DFT results

When MgP₄Rh₆ in P6̄m2 (crystal structure from r2SCAN) is calculated with GGA-PBEsol, the Sharvin conductance per unit area through the (0001) plane is 0.331 ×10¹⁵ S/m², the Sharvin conductance per unit area through the (101̄0) plane is 0.319 ×10¹⁵ S/m², the Sharvin conductance per unit area through the (112̄0) plane is 0.324 ×10¹⁵ S/m² and the Sharvin conductance per unit area through the (101̄1) plane is 0.337 ×10¹⁵ S/m².
We ran LAK on B19 IrW (remark: not checked against measurements) and found that its Sharvin conductance per unit area through the (111) plane is 0.989 ×10¹⁵ S/m² and its average Sharvin conductance per unit area over all plane orientations is 0.954 ×10¹⁵ S/m².
When B32 lithium aluminide is calculated with TASK (remark: not checked against measurements), the Sharvin conductance per unit area through the (001) plane is 0.0657 ×10¹⁵ S/m², the Sharvin conductance per unit area through the (110) plane is 0.0678 ×10¹⁵ S/m², the Sharvin conductance per unit area through the (111) plane is 0.0690 ×10¹⁵ S/m² and the average Sharvin conductance per unit area over all plane orientations is 0.0678 ×10¹⁵ S/m².
When As₇Ni₁₂Y₂ in P6̄ (crystal structure from r2SCAN) is calculated with r²SCAN + spin-orbit coupling, the Sharvin conductance per unit area through the (0001) plane is 0.400 ×10¹⁵ S/m², the Sharvin conductance per unit area through the (101̄0) plane is 0.178 ×10¹⁵ S/m², the Sharvin conductance per unit area through the (112̄0) plane is 0.178 ×10¹⁵ S/m² and the Sharvin conductance per unit area through the (101̄1) plane is 0.377 ×10¹⁵ S/m².
We ran GGA-PBEsol on MoRhP in Pnma (r2SCAN structure, axes b < a < c) and found that its Sharvin conductance per unit area through the (111) plane is 0.329 ×10¹⁵ S/m².
We ran HSE on La₇Ni₁₆ in I4̄2m (crystal structure from r2SCAN) and found that its Sharvin conductance per unit area through the (001) plane is 0.206 ×10¹⁵ S/m², its Sharvin conductance per unit area through the (100) plane is 0.223 ×10¹⁵ S/m², its Sharvin conductance per unit area through the (110) plane is 0.226 ×10¹⁵ S/m², its Sharvin conductance per unit area through the (101) plane is 0.230 ×10¹⁵ S/m² and its Sharvin conductance per unit area through the (111) plane is 0.230 ×10¹⁵ S/m².
When Ca₂GeIn₂Sr in Cmcm (r2SCAN-relaxed structure, a < b < c) is calculated with GGA-PBEsol, the Sharvin conductance per unit area through the (111) plane is 0.340 ×10¹⁵ S/m².
When BNbNi in Cmcm (geometry optimized at the r²SCAN level, axis convention c < a < b) is calculated with GGA-PBEsol, the Sharvin conductance per unit area through the (001) plane is 0.524 ×10¹⁵ S/m², the Sharvin conductance per unit area through the (100) plane is 0.567 ×10¹⁵ S/m², the Sharvin conductance per unit area through the (010) plane is 0.308 ×10¹⁵ S/m², the Sharvin conductance per unit area through the (110) plane is 0.560 ×10¹⁵ S/m², the Sharvin conductance per unit area through the (101) plane is 0.541 ×10¹⁵ S/m² and the Sharvin conductance per unit area through the (011) plane is 0.515 ×10¹⁵ S/m².